Computed values

1. BaAgP (space group P63/mmc): r2SCAN magnetic moment per atom 0.00 μB/atom